First-principles data

r2SCAN run on tetragonal Al3BiPd12 (P4/mmm) finished: Bader partial charge averaged over Pd sites = -0.49 e, Bader partial charge averaged over Al sites = 1.72 e, Bader partial charge averaged over Bi sites = 0.71 e
r2SCAN run on monoclinic Cu2IrNi2Zn2 (C2/m) finished: Bader partial charge averaged over Ni sites = 0.02 e, Bader partial charge averaged over Ir sites = -0.72 e, Bader partial charge averaged over Cu sites = 0.00 e, Bader partial charge averaged over Zn sites = 0.34 e
r2SCAN run on tetragonal CaGe2Mg2 (P4/nmm) finished: Bader partial charge averaged over Ca sites = 1.41 e, Bader partial charge averaged over Mg sites = 1.51 e, Bader partial charge averaged over Ge sites = -2.22 e
r2SCAN+U run on CaPd3V4O12 (R-3) finished: Bader partial charge averaged over Ca sites = 1.60 e, Bader partial charge averaged over Pd sites = 1.00 e, Bader partial charge averaged over V sites = 2.21 e, Bader partial charge averaged over O sites = -1.12 e
r2SCAN+U run on Ca15NiIr4O24 (P2) finished: Bader partial charge averaged over Ca sites = 1.56 e, Bader partial charge averaged over Ni sites = 1.22 e, Bader partial charge averaged over Ir sites = 1.59 e, Bader partial charge averaged over O sites = -1.29 e
r2SCAN+rVV10 run on monoclinic CdBr2·2H2O (C2/m) finished: Bader partial charge averaged over Cd sites = 1.24 e, Bader partial charge averaged over O sites = -1.23 e, Bader partial charge averaged over H sites = 0.61 e, Bader partial charge averaged over Br sites = -0.61 e
r2SCAN run on Nb4W3Mo4 (C2/m) finished: Bader partial charge averaged over Nb sites = 0.57 e, Bader partial charge averaged over W sites = -0.49 e, Bader partial charge averaged over Mo sites = -0.20 e
r2SCAN run on hexagonal Cu2PaSn (P63/mmc) finished: Bader partial charge averaged over Pa sites = 1.56 e, Bader partial charge averaged over Cu sites = -0.56 e, Bader partial charge averaged over Sn sites = -0.45 e
r2SCAN+rVV10 run on monoclinic Cd2P3Ra2 (C2/m) finished: Bader partial charge averaged over Ra sites = 1.37 e, Bader partial charge averaged over Cd sites = 0.48 e, Bader partial charge averaged over P sites = -1.24 e
r2SCAN run on orthorhombic IrSiV2 (Immm) finished: Bader partial charge averaged over V sites = 0.79 e, Bader partial charge averaged over Ir sites = -1.77 e, Bader partial charge averaged over Si sites = 0.19 e
r2SCAN run on La2Mg4CuAu (Amm2) finished: Bader partial charge averaged over La sites = 1.12 e, Bader partial charge averaged over Mg sites = 0.91 e, Bader partial charge averaged over Cu sites = -2.78 e, Bader partial charge averaged over Au sites = -3.08 e
r2SCAN+U run on orthorhombic F5K2RbV (Immm) finished: Bader partial charge averaged over Rb sites = 0.90 e, Bader partial charge averaged over K sites = 0.88 e, Bader partial charge averaged over V sites = 1.60 e, Bader partial charge averaged over F sites = -0.85 e